Compound; Space group; Functional; Remark; ΔE_mix vs. R-3c Sr3Pt and R-3c Sr3Ag [meV atom⁻¹]
rhombohedral AgPtSr6; R-3; SG4; doubtful: it includes the strain energy of another functional's geometry; -11.59